{"formula": "hydroxylated (0001) slab of wurtzite ZnO (bridging OH: 5.6 nm⁻²)", "case": "surface Zn atom (bonded to 4 O; 1.1 Å below the adsorbate-free surface's top heavy atom) beside the adsorbed product of the step OH* + tBuOH → OtBu* + H2O, adsorption density 0.92 nm⁻²", "xc": "r²SCAN+rVV10", "remark": "the slab has an unscreened polarization field; the product may have lower forms", "shortest Zn-O bond distance [Å]": 1.97, "distance from Zn to its farthest bonded O neighbor [Å]": 2.19}